Formula, Case, Theory, Remark, Solution energy (taking up wurtzite ZnO and giving off rutile TiO2) [eV per Zn], ΔE_vac(doped) − ΔE_vac(undoped) with ΔE_vac taken as dopant-side face minus far face [eV]
freestanding anatase-phase (I41/amd) TiO2 nanosheet with (101) faces and 6 cation layers, "2 × 1 lateral supercell, no passivation, Zn_Ti ×1 and V_O ×1 per 39 Å² cell, dopants in the outermost cation plane", PBEsol on r²SCAN+rVV10 geometries, not checked against measurements, 0.759, -0.15